Relaxed structures from a DFT study of these cases:
- interstitial Ar in Ni3Si (Pm-3m)
- a neutral Ni vacancy in Ni3Si (Pm-3m)
- Ar trapped at a vacancy of Ni in Ni3Si (Pm-3m)
- a neutral Si vacancy in Ni3Si (Pm-3m)
- Ar trapped at a vacancy of Si in Ni3Si (Pm-3m)
- Ar migration by the interstitial mechanism in Ni3Si (Pm-3m); at rest Ar takes a site of Si and pushes that atom out

They can include metastable forms, forms that only their symmetry keeps from distorting, and reference structures, such as a clean host or a free molecule. Many lattices were held, and may come from another functional. Learned potentials proposed many of the starting structures, and made any amorphous part.

A supercell (1 Ar, 81 Ni and 27 Si atoms), relaxed in r2SCAN:
109
Lattice="10.3966 0 0 0 10.3966 0 0 0 10.3966" pbc="T T T"
Si 0.027 0.005 0.015
Ni 8.671 1.743 0.012
Ni 5.25 1.83 0.03
Ni 5.196 5.19 0.009
Si 6.977 6.88 0.003
Ni 1.591 8.537 0.003
Ni 5.363 8.544 0.041
Ni 6.046 0.022 1.671
Ni 8.566 0.028 1.728
Si 3.311 1.921 1.736
Ni 8.747 3.491 1.735
Ni 0.003 5.133 1.734
Ni 6.945 5.105 1.734
Ni 3.424 5.354 1.735
Ni 8.756 6.86 1.735
Ni 3.385 8.191 1.725
Ni 0.004 1.749 1.759
Ni 6.954 2.044 1.772
Ni 1.779 3.524 1.772
Ni 4.988 3.501 1.758
Ni 1.517 6.891 1.766
Ni 5.305 6.862 1.774
Ni 7.053 8.441 1.777
Ni 10.339 8.717 1.771
Ni 1.619 10.394 1.787
Ni 3.963 10.313 1.91
Ni 5.099 1.679 3.412
Ni 5.185 8.706 3.427
Si 10.36 0.007 3.47
Ni 1.778 1.757 3.494
Ni 8.671 1.75 3.465
Si 6.925 3.495 3.512
Si 10.392 3.474 3.481
Ni 1.715 5.207 3.49
Ni 5.2 5.185 3.47
Ni 8.665 5.188 3.476
Si 6.948 6.896 3.489
Si 10.373 6.926 3.501
Ni 8.681 8.648 3.486
Ni 1.741 8.66 3.484
Si 3.45 3.579 3.586
Si 3.468 6.898 3.56
Si 7.014 10.386 3.628
Si 3.392 10.358 3.901
Ni 8.7 0.006 5.208
Ni 6.927 1.738 5.168
Ni 10.385 1.761 5.184
Ni 1.72 3.481 5.211
Ni 5.203 3.458 5.171
Ni 8.654 3.469 5.202
Ni 3.469 5.209 5.226
Ni 6.931 5.196 5.2
Ni 10.384 5.195 5.205
Ni 1.72 6.918 5.205
Ni 5.215 6.926 5.169
Ni 8.655 6.918 5.204
Ni 10.387 8.644 5.194
Ni 6.942 8.652 5.187
Ni 1.645 0.006 5.259
Ni 5.225 0 5.266
Ni 3.458 1.767 5.283
Ni 3.465 8.611 5.279
Si 3.444 -0.001 6.934
Si 10.362 0.003 6.934
Ni 8.661 1.739 6.917
Ni 1.673 1.772 6.929
Ni 5.255 1.794 6.913
Si 3.466 3.506 6.931
Si 6.949 3.484 6.919
Si 10.374 3.476 6.926
Ni 1.719 5.201 6.918
Ni 5.211 5.194 6.91
Ni 8.662 5.193 6.926
Si 3.472 6.885 6.92
Si 6.948 6.907 6.92
Si 10.378 6.918 6.924
Ni 1.679 8.633 6.921
Ni 5.259 8.603 6.907
Ni 8.666 8.656 6.909
Si 6.993 10.395 6.913
Ni 5.335 0.003 8.482
Ni 3.467 1.843 8.528
Ni 3.472 8.507 8.496
Ni 1.586 0.006 8.559
Ni 8.717 0.005 8.638
Ni 1.706 3.5 8.633
Ni 5.228 3.491 8.648
Ni 3.471 5.214 8.626
Ni 1.696 6.9 8.641
Ni 6.974 8.626 8.627
Ni 10.366 8.622 8.636
Ni 6.957 1.774 8.656
Ni 10.376 1.781 8.677
Ni 8.664 3.475 8.655
Ni 6.942 5.192 8.659
Ni 10.383 5.194 8.657
Ni 5.248 6.9 8.655
Ni 8.661 6.91 8.654
Ar 3.51 10.252 10.076
Si 7.017 10.387 10.156
Si 3.467 3.547 10.256
Si 3.478 6.911 10.291
Ni 1.697 1.862 10.392
Si 6.948 3.496 10.367
Si 10.381 3.489 10.394
Ni 1.73 5.198 10.39
Ni 8.665 5.185 10.389
Si 10.358 6.897 10.377
Ni 8.685 8.653 10.393

A supercell (1 Ar, 81 Ni and 27 Si atoms), relaxed in r2SCAN:
109
Lattice="10.3966 0 0 0 10.3966 0 0 0 10.3966" pbc="T T T"
Si 3.465 3.542 -0.001
Ni 3.465 8.527 1.515
Ni 3.466 1.938 1.572
Ni 1.569 10.383 1.567
Ni 5.364 10.383 1.564
Ni 6.97 1.758 1.722
Ni 10.358 1.759 1.721
Ni 1.666 3.501 1.709
Ni 5.266 3.501 1.709
Ni 8.664 3.477 1.724
Ni 3.466 5.132 1.707
Ni 6.952 5.205 1.723
Ni 10.377 5.206 1.723
Ni 1.689 6.895 1.711
Ni 5.242 6.894 1.71
Ni 8.665 6.921 1.725
Ni 6.964 8.617 1.744
Ni 10.366 8.616 1.748
Ni 8.664 10.382 1.731
Ar 3.471 0.055 2.956
Si 3.464 6.839 3.184
Si 6.941 10.385 3.406
Si 10.385 10.384 3.4
Ni 8.665 1.726 3.467
Ni 1.626 1.852 3.457
Ni 5.304 1.852 3.459
Si 3.465 3.429 3.484
Si 6.96 3.482 3.454
Si 10.366 3.483 3.453
Ni 1.723 5.174 3.471
Ni 5.206 5.173 3.471
Ni 8.664 5.194 3.457
Si 6.97 6.898 3.457
Si 10.357 6.898 3.46
Ni 1.666 8.547 3.5
Ni 5.27 8.544 3.497
Ni 8.663 8.656 3.49
Ni 3.472 7.796 5.099
Ni 8.672 0.034 5.195
Ni 1.425 0.088 5.177
Ni 5.488 0.084 5.18
Ni 6.964 1.846 5.231
Ni 10.365 1.857 5.23
Ni 1.82 3.465 5.236
Ni 5.113 3.462 5.236
Ni 8.662 3.464 5.197
Ni 6.964 5.082 5.199
Ni 10.363 5.084 5.199
Ni 3.467 5.307 5.193
Ni 1.472 6.834 5.248
Ni 5.468 6.836 5.248
Ni 8.66 6.887 5.2
Ni 10.348 8.65 5.246
Ni 6.979 8.661 5.246
Ni 3.464 1.673 5.296
Si 3.453 9.811 5.304
Ni 8.665 1.739 6.944
Si 3.465 3.485 6.941
Ni 1.714 5.165 6.939
Ni 5.216 5.165 6.938
Ni 8.664 5.191 6.941
Ni 1.905 8.747 6.879
Ni 5.03 8.745 6.88
Ni 8.663 8.654 6.926
Si 6.973 0.004 6.968
Si 10.354 0.003 6.972
Ni 1.714 1.728 6.978
Ni 5.215 1.727 6.978
Si 6.945 3.468 6.954
Si 10.382 3.47 6.955
Si 6.969 6.917 6.96
Si 10.358 6.916 6.957
Si 3.464 6.829 7.085
Si 3.468 0.142 7.457
Ni 1.725 6.931 8.618
Ni 5.203 6.93 8.619
Ni 0.009 8.655 8.597
Ni 6.92 8.654 8.598
Ni 6.96 1.733 8.667
Ni 10.37 1.733 8.669
Ni 1.692 3.482 8.671
Ni 5.24 3.482 8.67
Ni 8.664 3.474 8.673
Ni 3.465 5.156 8.665
Ni 6.942 5.212 8.667
Ni 10.385 5.212 8.667
Ni 8.664 6.936 8.666
Ni 8.664 10.383 8.656
Ni 1.663 0.003 8.751
Ni 5.269 0.003 8.751
Ni 3.466 1.869 8.769
Ni 3.466 8.636 8.783
Si 3.465 0.03 10.356
Ni 8.664 1.73 10.389
Ni 1.673 1.781 10.391
Ni 5.26 1.782 10.391
Si 6.952 3.481 10.391
Si 10.375 3.481 10.391
Ni 1.719 5.215 10.372
Ni 5.21 5.215 10.372
Ni 8.664 5.199 10.39
Si 3.464 6.855 10.376
Si 6.959 6.918 10.381
Si 10.367 6.918 10.381
Ni 1.639 8.596 10.373
Ni 5.289 8.596 10.373
Ni 8.666 8.657 10.372
Si 7.005 10.387 10.395
Si 10.323 10.387 10.394

A supercell (1 Ar, 81 Ni and 27 Si atoms), relaxed in r2SCAN:
109
Lattice="10.3966 0 0 0 10.3966 0 0 0 10.3966" pbc="T T T"
Ni 5.341 0.002 1.545
Ni 3.471 1.87 1.544
Ni 1.536 0.007 1.569
Ni 3.475 8.462 1.565
Ni 8.7 0.004 1.716
Ni 6.954 1.776 1.74
Ni 10.352 1.789 1.703
Ni 1.701 3.501 1.7
Ni 5.242 3.487 1.738
Ni 8.648 3.476 1.722
Ni 3.471 5.237 1.715
Ni 6.942 5.184 1.722
Ni 10.378 5.193 1.718
Ni 1.685 6.898 1.73
Ni 5.258 6.887 1.702
Ni 8.662 6.91 1.719
Ni 6.971 8.629 1.7
Ni 10.364 8.616 1.73
Ar 3.416 10.333 2.942
Si 6.992 0.008 3.262
Si 3.475 3.528 3.255
Si 10.348 3.497 3.425
Si 6.965 6.883 3.426
Ni 8.68 1.732 3.475
Ni 5.258 1.792 3.518
Ni 1.601 1.852 3.458
Si 6.964 3.497 3.479
Ni 1.722 5.201 3.465
Ni 5.2 5.214 3.474
Ni 8.667 5.199 3.457
Si 10.386 6.92 3.462
Si 3.465 6.953 3.473
Ni 5.322 8.527 3.458
Ni 1.636 8.566 3.48
Ni 8.669 8.654 3.466
Si 0.023 10.395 3.473
Ni 3.329 2.417 5.127
Ni 5.868 10.257 5.131
Si 3.907 0.455 5.235
Ni 10.344 1.616 5.236
Ni 7.005 1.871 5.239
Ni 1.408 3.513 5.231
Ni 5.343 3.542 5.237
Ni 8.748 3.501 5.199
Ni 3.423 5.039 5.189
Ni 6.969 5.283 5.199
Ni 10.388 5.296 5.193
Ni 1.786 6.926 5.23
Ni 5.08 6.881 5.236
Ni 8.761 6.92 5.193
Ni 6.98 8.343 5.232
Ni 10.393 8.711 5.23
Ni 8.505 10.352 5.192
Ni 1.718 0.018 5.27
Ni 3.487 8.657 5.274
Ni 5.066 1.607 6.871
Ni 8.674 1.736 6.933
Si 6.955 3.489 6.934
Ni 1.711 5.202 6.937
Ni 5.202 5.208 6.932
Ni 8.67 5.203 6.937
Si 3.457 6.895 6.944
Si 10.392 6.925 6.937
Ni 8.67 8.64 6.937
Si 10.36 10.388 6.944
Ni 1.77 1.748 6.952
Si 10.357 3.471 6.985
Si 6.937 6.892 6.984
Ni 1.718 8.649 6.966
Ni 5.215 8.694 6.955
Si 3.458 3.535 7.06
Si 6.999 10.389 7.058
Si 3.361 10.289 7.39
Ni 6.916 1.734 8.604
Ni 5.201 3.451 8.606
Ni 8.689 0.001 8.661
Ni 3.456 1.756 8.743
Ni 10.382 1.758 8.652
Ni 1.727 3.486 8.667
Ni 8.642 3.465 8.663
Ni 3.468 5.221 8.662
Ni 6.929 5.179 8.662
Ni 10.382 5.191 8.672
Ni 1.707 6.906 8.659
Ni 5.221 6.915 8.653
Ni 8.656 6.915 8.672
Ni 3.461 8.556 8.745
Ni 10.374 8.635 8.659
Ni 6.953 8.659 8.666
Ni 1.626 10.392 8.743
Ni 5.221 10.387 8.739
Si 3.443 10.373 10.348
Si 6.991 0.001 10.38
Si 10.322 0 10.39
Ni 8.631 1.738 10.371
Ni 1.672 1.784 10.377
Ni 5.269 1.8 10.367
Si 3.468 3.524 10.38
Si 6.943 3.478 10.38
Si 10.366 3.478 10.384
Ni 1.723 5.202 10.384
Ni 5.204 5.167 10.372
Ni 8.658 5.192 10.388
Si 3.465 6.856 10.389
Si 6.945 6.901 10.383
Si 10.381 6.914 10.393
Ni 1.677 8.608 10.389
Ni 5.254 8.604 10.376
Ni 8.671 8.655 10.383

A supercell (1 Ar, 81 Ni and 27 Si atoms), relaxed in r2SCAN:
109
Lattice="10.3966 0 0 0 10.3966 0 0 0 10.3966" pbc="T T T"
Ni 5.172 1.751 0.006
Ni 8.543 5.293 0.011
Ni 1.748 8.656 0
Si 3.487 10.384 0.018
Ni 8.609 1.565 0.062
Ni 8.666 8.725 0.062
Ni 5.252 0.012 1.734
Ni 6.871 2.075 1.745
Ni 5.062 3.49 1.726
Ni 5.091 6.87 1.73
Ni 0.087 8.325 1.737
Ni 6.811 8.4 1.727
Ni 3.491 8.737 1.735
Ni 9.701 10.395 1.704
Ni 7.646 0.02 1.755
Ni 3.449 1.679 1.766
Si 0.226 1.885 1.812
Ni 1.782 3.493 1.821
Ni 6.899 5.118 1.764
Ni 3.458 5.169 1.758
Ni 0.048 5.392 1.815
Ni 1.918 6.922 1.765
Ni 8.593 6.9 1.765
Ni 1.695 10.364 1.77
Ni 8.789 3.48 1.862
Ni 8.749 1.641 3.418
Ni 8.661 8.74 3.405
Ni 1.726 1.74 3.525
Ni 5.19 1.749 3.47
Si 3.481 3.475 3.5
Si 6.936 3.498 3.516
Ni 1.759 5.218 3.508
Ni 5.193 5.191 3.479
Ni 8.655 5.223 3.492
Si 3.492 6.929 3.497
Si 6.911 6.907 3.485
Si 10.391 6.935 3.543
Ni 1.758 8.648 3.483
Ni 5.18 8.65 3.48
Si 3.483 10.391 3.461
Si 0.018 3.614 3.565
Si 0.094 10.342 3.736
Si 6.814 10.39 3.714
Ni 5.144 0.003 5.237
Ni 0.006 1.741 5.247
Ni 3.484 1.762 5.201
Ni 6.932 1.754 5.184
Ni 1.735 3.477 5.224
Ni 5.209 3.472 5.202
Ni 8.67 3.451 5.18
Ni 3.482 5.199 5.206
Ni 6.927 5.201 5.196
Ni 10.392 5.227 5.244
Ni 1.74 6.937 5.207
Ni 5.207 6.923 5.206
Ni 8.65 6.964 5.169
Ni 0.002 8.642 5.224
Ni 3.474 8.64 5.209
Ni 6.921 8.649 5.212
Ni 1.799 10.39 5.225
Ni 8.657 10.387 5.229
Ni 1.783 1.715 6.909
Ni 5.212 1.749 6.926
Ni 8.617 1.718 6.905
Si 3.5 3.471 6.92
Si 6.905 3.481 6.912
Si 10.394 3.491 6.93
Ni 1.776 5.228 6.911
Ni 5.201 5.196 6.922
Ni 8.621 5.238 6.9
Si 3.481 6.933 6.928
Si 6.919 6.925 6.929
Si 10.392 6.953 6.907
Ni 8.653 8.644 6.923
Ni 1.743 8.66 6.921
Ni 5.196 8.652 6.928
Si 0.01 10.367 6.911
Si 3.48 10.393 6.929
Si 6.907 10.391 6.923
Ni 0.005 1.651 8.503
Ni 1.841 3.471 8.539
Ni 8.535 3.463 8.529
Ni 10.391 5.345 8.506
Ni 3.492 5.214 8.643
Ni 6.907 5.225 8.639
Ni 1.769 6.951 8.64
Ni 0.002 8.625 8.632
Ni 6.913 8.651 8.648
Ni 1.805 10.378 8.623
Ni 5.147 10.393 8.627
Ni 8.64 10.371 8.61
Ni 3.485 1.732 8.656
Ni 6.912 1.718 8.663
Ni 5.203 3.469 8.662
Ni 5.197 6.931 8.658
Ni 8.625 6.968 8.678
Ni 3.475 8.647 8.654
Si 0.084 10.373 10.085
Ar 10.33 3.607 10.161
Si 6.806 10.374 10.174
Si 10.388 6.896 10.344
Ni 1.788 1.664 10.392
Si 3.416 3.477 10.384
Si 6.957 3.49 10.352
Ni 5.195 5.187 10.391
Ni 1.832 5.302 10.389
Si 3.486 6.936 10.379
Si 6.899 6.914 10.377
Ni 5.173 8.65 10.385

A supercell (1 Ar, 81 Ni and 27 Si atoms), relaxed in r2SCAN:
109
Lattice="10.3966 0 0 0 10.3966 0 0 0 10.3966" pbc="T T T"
Si 6.973 6.894 0.004
Si 10.351 6.893 0.004
Ni 8.665 8.664 0.029
Si 3.464 6.68 0.129
Ni 1.417 8.629 0.096
Ni 5.508 8.63 0.093
Si 3.465 0.246 0.16
Ni 1.607 0.007 1.67
Ni 5.326 0.007 1.669
Ni 8.665 0.013 1.739
Ni 6.963 1.76 1.704
Ni 10.366 1.76 1.705
Ni 3.466 1.894 1.681
Ni 1.685 3.484 1.69
Ni 5.247 3.484 1.69
Ni 8.664 3.472 1.723
Ni 6.951 5.19 1.72
Ni 10.376 5.19 1.72
Ni 1.699 6.893 1.748
Ni 5.231 6.894 1.747
Ni 8.663 6.908 1.738
Ni 3.466 8.554 1.651
Ni 3.466 5.149 1.789
Ni 6.998 8.643 1.838
Ni 10.327 8.643 1.843
Si 3.465 3.444 3.413
Si 0.006 0.012 3.468
Si 6.925 0.011 3.468
Ni 8.665 1.74 3.464
Ni 1.609 1.851 3.46
Ni 5.326 1.852 3.459
Si 6.973 3.488 3.459
Si 10.354 3.486 3.459
Ni 1.695 5.171 3.459
Ni 5.236 5.171 3.459
Ni 8.664 5.19 3.463
Si 3.465 6.947 3.476
Si 6.957 6.899 3.468
Si 10.369 6.9 3.468
Ni 1.684 8.547 3.492
Ni 5.251 8.546 3.492
Ni 8.661 8.667 3.487
Ar 3.471 10.39 3.473
Ni 3.465 5.073 5.109
Ni 6.98 8.636 5.133
Ni 10.345 8.638 5.128
Ni 8.663 0.006 5.203
Ni 6.973 1.752 5.219
Ni 10.355 1.751 5.219
Ni 3.466 1.982 5.212
Ni 1.639 3.488 5.212
Ni 5.29 3.489 5.211
Ni 8.664 3.476 5.206
Ni 6.959 5.208 5.204
Ni 10.367 5.207 5.204
Ni 1.722 6.875 5.198
Ni 5.204 6.876 5.198
Ni 8.664 6.914 5.204
Ni 1.607 0.021 5.278
Ni 5.327 0.021 5.278
Ni 3.464 8.577 5.429
Si 3.466 0.371 6.725
Si 3.464 6.538 6.777
Ni 1.69 1.786 6.944
Ni 5.241 1.786 6.944
Si 6.976 3.467 6.949
Si 10.35 3.467 6.949
Ni 1.688 5.158 6.941
Ni 5.242 5.159 6.941
Si 6.968 6.897 6.942
Si 10.357 6.895 6.942
Ni 1.479 8.629 6.854
Ni 5.444 8.629 6.856
Ni 8.665 8.662 6.912
Si 6.969 0.017 6.955
Si 10.357 0.019 6.954
Ni 8.663 1.733 6.956
Si 3.465 3.493 6.961
Ni 8.662 5.193 6.953
Si 3.461 8.664 7.708
Ni 1.874 6.99 8.634
Ni 5.05 6.991 8.634
Ni 1.88 10.323 8.619
Ni 5.047 10.322 8.62
Ni 0.01 1.685 8.665
Ni 6.918 1.682 8.665
Ni 3.465 1.804 8.668
Ni 1.681 3.47 8.682
Ni 5.25 3.47 8.682
Ni 8.661 3.465 8.669
Ni 3.465 5.125 8.672
Ni 0.011 5.244 8.67
Ni 6.916 5.247 8.671
Ni 8.663 6.942 8.671
Ni 6.966 8.664 8.657
Ni 10.36 8.664 8.658
Ni 8.664 10.383 8.671
Ni 3.462 8.674 9.705
Si 6.972 0.019 10.386
Si 10.355 0.02 10.386
Ni 1.703 1.736 10.373
Ni 5.227 1.736 10.373
Ni 8.664 1.736 10.376
Si 3.464 3.487 10.388
Si 6.956 3.468 10.382
Si 10.369 3.468 10.382
Ni 1.712 5.205 10.384
Ni 5.215 5.205 10.384
Ni 8.663 5.188 10.382

A supercell (1 Ar, 81 Ni and 27 Si atoms), relaxed in r2SCAN:
109
Lattice="10.3966 0 0 0 10.3966 0 0 0 10.3966" pbc="T T T"
Si 6.967 0.024 0.022
Ni 8.659 1.738 0.002
Si 3.473 3.49 0.007
Si 6.936 3.468 0.011
Si 10.381 3.47 0.004
Ni 1.738 5.197 0.004
Ni 8.651 5.19 0.006
Si 3.469 6.855 0.004
Si 6.951 6.901 0.023
Si 10.387 6.89 0.005
Ni 1.546 8.638 0.001
Ni 5.248 8.647 0.022
Ni 8.823 8.661 0.037
Si 3.474 0.051 0.07
Ni 1.642 0.005 1.639
Ni 3.478 1.84 1.635
Ni 3.422 8.57 1.565
Ni 8.678 0.007 1.737
Ni 6.947 1.757 1.707
Ni 10.376 1.762 1.714
Ni 1.715 3.485 1.709
Ni 5.224 3.493 1.697
Ni 8.658 3.472 1.73
Ni 3.478 5.189 1.736
Ni 6.93 5.198 1.727
Ni 10.388 5.182 1.726
Ni 1.714 6.902 1.716
Ni 5.213 6.917 1.694
Ni 8.681 6.912 1.734
Ni 6.999 8.637 1.734
Ni 5.313 10.378 1.658
Ni 0.012 8.645 1.754
Si 6.915 0.029 3.432
Ni 1.637 1.834 3.446
Si 3.473 3.449 3.411
Si 6.942 3.478 3.439
Ni 1.73 5.196 3.447
Si 3.458 6.924 3.411
Si 6.955 6.894 3.436
Ni 5.24 8.519 3.421
Ni 8.812 8.667 3.44
Si 0.046 0.011 3.451
Ar 3.499 0.022 3.49
Ni 8.655 1.732 3.454
Ni 5.301 1.821 3.455
Si 10.367 3.48 3.45
Ni 5.206 5.25 3.475
Ni 8.651 5.186 3.452
Si 10.375 6.883 3.453
Ni 1.596 8.548 3.474
Ni 7.043 8.682 4.89
Ni 3.469 5.14 5.145
Ni 3.38 8.513 5.094
Ni 8.72 0.006 5.181
Ni 6.933 1.701 5.198
Ni 10.372 1.772 5.182
Ni 1.684 3.494 5.171
Ni 5.26 3.487 5.167
Ni 8.627 3.457 5.178
Ni 6.943 5.2 5.176
Ni 10.365 5.174 5.163
Ni 1.675 6.863 5.22
Ni 8.686 6.921 5.185
Ni 1.614 0.024 5.3
Ni 3.459 1.929 5.253
Ni 0.026 8.635 5.307
Ni 5.219 6.965 5.354
Ni 5.224 10.305 5.491
Si 3.303 0.389 6.893
Ni 1.633 1.844 6.949
Ni 8.71 1.77 6.937
Si 6.956 3.468 6.935
Si 10.349 3.467 6.934
Ni 1.639 5.109 6.939
Ni 5.203 5.116 6.938
Ni 8.721 5.151 6.934
Si 3.311 6.567 6.88
Si 7.064 6.656 6.935
Si 10.39 6.921 6.94
Ni 6.254 8.623 6.934
Ni 8.628 8.664 6.927
Si 7.076 0.222 6.95
Ni 5.215 1.835 6.952
Si 3.45 3.49 6.962
Ni 1.896 8.651 6.976
Si 10.376 10.395 6.952
Si 4.249 8.68 7.06
Ni 5.151 6.995 8.526
Ni 5.163 10.33 8.532
Ni 0.017 8.66 8.553
Ni 1.709 0.029 8.673
Ni 8.703 0.008 8.681
Ni 6.933 1.721 8.682
Ni 3.465 1.762 8.704
Ni 10.384 1.76 8.694
Ni 1.73 3.474 8.706
Ni 5.211 3.469 8.719
Ni 8.637 3.465 8.683
Ni 3.462 5.173 8.68
Ni 6.926 5.201 8.684
Ni 10.388 5.171 8.7
Ni 1.713 6.899 8.665
Ni 8.698 6.916 8.676
Ni 3.359 8.676 9.005
Ni 7.063 8.666 8.964
Si 10.383 0.029 10.393
Ni 5.221 1.696 10.37
Ni 1.716 1.755 10.395
Ni 5.201 5.242 10.366

A supercell (1 Ar, 80 Ni and 27 Si atoms), relaxed in r2SCAN:
108
Lattice="10.3966 0 0 0 10.3966 0 0 0 10.3966" pbc="T T T"
Ar 1.722 1.732 0.346
Ni 6.931 1.731 1.675
Ni 5.214 3.48 1.727
Ni 8.647 3.48 1.726
Ni 3.481 5.212 1.726
Ni 10.382 5.213 1.726
Ni 1.733 6.929 1.675
Ni 3.481 8.646 1.725
Ni 10.382 8.646 1.725
Ni 5.213 10.382 1.725
Ni 8.647 10.381 1.724
Ni 6.93 5.204 1.759
Ni 5.204 6.93 1.758
Ni 8.658 6.93 1.76
Ni 6.93 8.657 1.758
Ni 3.535 1.731 1.865
Ni 10.324 1.731 1.866
Ni 1.731 3.534 1.866
Ni 1.731 10.324 1.865
Ni 1.731 1.73 3.533
Ni 5.26 1.732 3.473
Ni 8.603 1.731 3.474
Si 3.476 3.475 3.494
Si 6.932 3.473 3.471
Si 10.385 3.475 3.495
Ni 5.19 5.189 3.472
Ni 8.674 5.189 3.472
Ni 1.733 5.258 3.473
Si 3.474 6.931 3.47
Si 6.932 6.931 3.468
Si 10.389 6.931 3.47
Ni 1.732 8.603 3.473
Ni 5.19 8.673 3.472
Ni 8.675 8.674 3.472
Si 3.476 10.384 3.494
Si 6.931 10.388 3.47
Si 10.386 10.385 3.494
Ni 5.198 0.002 5.199
Ni 8.666 0.002 5.199
Ni 3.481 1.732 5.204
Ni 6.931 1.732 5.2
Ni 10.382 1.732 5.207
Ni 1.733 3.48 5.205
Ni 5.198 3.463 5.199
Ni 8.665 3.463 5.199
Ni 0.003 5.196 5.199
Ni 3.464 5.197 5.199
Ni 6.931 5.2 5.188
Ni 1.733 6.93 5.199
Ni 5.202 6.93 5.188
Ni 8.662 6.931 5.188
Ni 0.003 8.665 5.199
Ni 3.464 8.664 5.199
Ni 6.932 8.662 5.188
Ni 1.733 10.381 5.207
Si 0.006 0.004 6.933
Si 3.46 0.005 6.933
Ni 1.734 1.731 6.926
Ni 5.234 1.732 6.926
Ni 8.625 1.732 6.926
Si 0.006 3.459 6.933
Si 3.46 3.458 6.933
Si 6.931 3.467 6.903
Ni 1.733 5.233 6.925
Ni 5.197 5.195 6.909
Ni 8.667 5.196 6.909
Si 3.469 6.93 6.903
Si 6.932 6.931 6.912
Si 10.395 6.93 6.902
Ni 1.733 8.624 6.926
Ni 5.197 8.666 6.909
Ni 8.668 8.666 6.909
Si 6.931 10.393 6.903
Ni 3.489 1.73 8.629
Ni 10.371 1.728 8.623
Ni 1.731 3.488 8.626
Ni 5.23 3.478 8.635
Ni 8.631 3.479 8.635
Ni 3.479 5.227 8.635
Ni 6.93 5.206 8.625
Ni 10.384 5.231 8.635
Ni 5.207 6.929 8.625
Ni 8.655 6.93 8.624
Ni 3.48 8.63 8.635
Ni 10.384 8.628 8.635
Ni 6.93 8.653 8.624
Ni 1.732 10.37 8.626
Ni 5.231 10.383 8.636
Ni 8.629 10.382 8.636
Ni 6.93 1.733 8.702
Ni 1.734 6.928 8.702
Si 3.654 3.651 10.33
Si 10.206 3.655 10.327
Si 3.651 10.21 10.327
Si 10.207 10.205 10.325
Si 6.931 0.008 10.391
Ni 5.122 1.732 10.393
Ni 8.74 1.732 10.392
Si 6.931 3.456 10.391
Ni 1.733 5.12 10.393
Ni 5.26 5.258 10.386
Ni 8.602 5.261 10.386
Si 0.01 6.93 10.391
Si 3.457 6.929 10.391
Si 6.93 6.931 10.388
Ni 5.259 8.603 10.386
Ni 8.603 8.601 10.386
Ni 1.732 8.738 10.392

A supercell (1 Ar, 80 Ni and 27 Si atoms), relaxed in r2SCAN:
108
Lattice="10.3966 0 0 0 10.3966 0 0 0 10.3966" pbc="T T T"
Ni 5.269 1.733 0
Si 1.768 1.767 0
Ni 8.518 1.823 0
Si 6.912 3.494 0
Si 10.27 3.535 0
Si 3.573 3.572 0
Ni 5.215 5.214 0
Ni 8.636 5.223 0
Ni 1.734 5.268 0
Si 3.495 6.912 0
Si 6.902 6.901 0
Si 10.385 6.937 0
Ni 1.823 8.517 0
Ni 8.508 8.507 0
Ni 5.224 8.635 0
Ar 10.202 10.204 0
Si 3.536 10.269 0
Si 6.938 10.384 0
Ni 3.478 1.754 1.627
Ni 1.755 3.477 1.627
Ni 1.827 0.008 1.726
Ni 5.195 0.003 1.732
Ni 0.009 1.827 1.727
Ni 5.196 3.471 1.744
Ni 0.004 5.194 1.732
Ni 3.472 5.196 1.744
Ni 6.918 5.193 1.748
Ni 5.194 6.917 1.748
Ni 6.912 1.762 1.796
Ni 8.644 3.487 1.758
Ni 1.762 6.911 1.795
Ni 8.642 6.902 1.777
Ni 3.488 8.642 1.757
Ni 6.903 8.641 1.777
Ni 8.542 0.004 1.856
Ni 0.005 8.541 1.855
Si 0.004 0.003 3.427
Ni 1.759 1.758 3.432
Si 3.472 0.002 3.474
Si 6.911 0.002 3.5
Ni 5.156 1.729 3.465
Ni 8.688 1.759 3.483
Si 0.004 3.471 3.474
Si 3.466 3.465 3.466
Si 6.923 3.467 3.489
Ni 1.73 5.155 3.465
Ni 5.193 5.192 3.478
Ni 8.668 5.19 3.481
Si 0.004 6.91 3.499
Si 3.468 6.922 3.489
Si 6.923 6.922 3.482
Ni 8.645 8.643 3.496
Ni 1.76 8.687 3.482
Ni 5.191 8.667 3.481
Ni 1.727 0.02 5.199
Ni 5.188 0.006 5.198
Ni 8.672 0.006 5.199
Ni 0.022 1.726 5.199
Ni 3.453 1.731 5.199
Ni 6.921 1.729 5.199
Ni 1.732 3.451 5.198
Ni 5.191 3.458 5.199
Ni 8.668 3.465 5.199
Ni 0.007 5.187 5.199
Ni 3.459 5.189 5.198
Ni 6.927 5.193 5.199
Ni 1.73 6.92 5.198
Ni 5.194 6.926 5.198
Ni 8.668 6.918 5.199
Ni 0.007 8.671 5.199
Ni 3.466 8.666 5.198
Ni 6.92 8.666 5.198
Si 3.472 0.002 6.923
Si 6.911 0.002 6.897
Ni 5.156 1.729 6.932
Ni 8.688 1.759 6.915
Si 0.004 3.471 6.923
Si 3.466 3.465 6.931
Si 6.923 3.467 6.908
Ni 1.73 5.155 6.932
Ni 5.193 5.192 6.919
Ni 8.668 5.19 6.916
Si 0.004 6.91 6.898
Si 3.468 6.922 6.908
Si 6.923 6.922 6.915
Ni 8.645 8.643 6.901
Ni 1.76 8.686 6.914
Ni 5.191 8.667 6.916
Si 0.004 0.002 6.97
Ni 1.759 1.758 6.965
Ni 8.541 0.003 8.542
Ni 0.005 8.541 8.542
Ni 6.912 1.762 8.601
Ni 8.644 3.487 8.64
Ni 6.918 5.192 8.649
Ni 1.763 6.91 8.601
Ni 5.194 6.917 8.648
Ni 8.642 6.902 8.621
Ni 3.488 8.642 8.64
Ni 6.903 8.64 8.62
Ni 1.827 0.007 8.67
Ni 5.196 0.003 8.665
Ni 0.009 1.826 8.67
Ni 5.196 3.471 8.653
Ni 0.004 5.194 8.665
Ni 3.472 5.195 8.653
Ni 3.478 1.754 8.77
Ni 1.755 3.477 8.77
